Q: What does r2SCAN give for Zr$_6$Fe$_7$Al$_{16}$ in Fm$\bar{3}$m, cubic?
A: The atomic volume is 15.5 Å3/atom.